DFT results

Q: What does B2GP-PLYP-D3(BJ)//ωB97X-D3(BJ) give for the dissociation of SeH(NCO) into Se(NCO) and H in the gas phase (remark: not checked against measurements)?
A: The dissociation energy at 0 K is 2.90 eV.